* WN on top of Si(110): r2SCAN with HSE06 band edges (remark: this method failed its lab check) Schottky barrier Φn 0.35 eV, Schottky barrier Φp 0.77 eV
* monolayer GaTe on VSe2: r2SCAN+rVV10 with HSE06 band edges (remark: this method failed a lab check: a barrier's change between two contacts, against spectra) Schottky barrier Φn 1.417 eV, Schottky barrier Φp 0.705 eV
* O_C at the TiC(111)/4H-SiC(0001) interface, 3.05×10¹⁴ per cm²: HSE06 (remark: the cell has a built-in field; a lone dopant may differ; an idealized interface; the same calculation in r2SCAN failed its lab check on Si and Ge) electron Schottky barrier height 1.16 eV, hole Schottky barrier height 1.98 eV
* TiPt3 on top of AlN(10-10): r2SCAN with HSE06 band edges (remark: this method failed its lab check) Schottky barrier Φn 2.99 eV, Schottky barrier Φp 2.62 eV
* Fm-3m ScSb(100)/I4/mmm Ba2ZrO4(001) Schottky contact: r2SCAN+rVV10 with HSE06 band edges (remark: this method failed a lab check: a barrier's change between two metals on one substrate) Schottky barrier Φn 0.29 eV, Schottky barrier Φp 4.32 eV
* N in place of Si at the interface of PtSi(110) on Si(111), 1.3×10¹⁴ per cm²: r²SCAN (remark: another sort of site lies lower; an idealized interface; this method failed its lab check) electron Schottky barrier height 0.59 eV, hole Schottky barrier height 0.18 eV
* Fm-3m Au(100)/F-43m InSb(100) Schottky contact: r2SCAN+rVV10 with HSE06 band edges (remark: this method failed a lab check: a barrier's change between two metals on one substrate) Schottky barrier Φn 0.02 eV, Schottky barrier Φp 0.07 eV [lab value: Au on InSb: Schottky barrier for electrons = 0.17 eV, Schottky barrier for holes = 0 eV (interface Fermi level relative to valence band maximum)]
* Ag(001)/rhombohedral perovskite-type LaAlO3(10−14) interface: r2SCAN+rVV10 with HSE06 band edges Schottky barrier Φn 1.51 eV
* NbB on top of 4H-SiC(0001): r2SCAN with HSE06 band edges (remark: this method failed its lab check) Schottky barrier Φn 1.20 eV, Schottky barrier Φp 1.93 eV
* Fm-3m InTe(111) on C2/c CaAl4O7(110): r2SCAN+rVV10 with HSE06 band edges (remark: this method failed a lab check: a barrier's change between two metals on one substrate) Schottky barrier Φn 2.29 eV, Schottky barrier Φp 3.59 eV
* TiSi2 on top of Si(100), with W segregated at the interface: r2SCAN with HSE06 band edges (remark: this method failed its lab check) Schottky barrier Φn 0.46 eV, Schottky barrier Φp 0.66 eV
* Ag(001)/Ca-terminated orthorhombic perovskite-type CaZrO3(010) interface: r2SCAN+rVV10 with HSE06 band edges Schottky barrier Φn 2.49 eV
* I41md NbP(103) on P4/nmm PrSF(001): r2SCAN+rVV10 with HSE06 band edges (remark: this method failed a lab check: a barrier's change between two metals on one substrate; 4f levels left out) Schottky barrier Φn -0.08 eV, Schottky barrier Φp 2.16 eV
* P2_1/m MoTe2(001)/F-43m BP(110) Schottky contact: r2SCAN+rVV10 with HSE06 band edges (remark: this method failed a lab check: a barrier's change between two metals on one substrate) Schottky barrier Φn 0.95 eV, Schottky barrier Φp 1.00 eV
* Fd-3m YRh2(111)/P6_3/mmc WS2(0001) Schottky contact: r2SCAN+rVV10 with HSE06 band edges (remark: this method failed a lab check: a barrier's change between two metals on one substrate) Schottky barrier Φn 0.48 eV, Schottky barrier Φp 1.03 eV
* Fm-3m ZrN(100) on P63mc BeO(11-20): r2SCAN+rVV10 with HSE06 band edges (remark: this method failed a lab check: a barrier's change between two metals on one substrate) Schottky barrier Φn 4.55 eV, Schottky barrier Φp 5.04 eV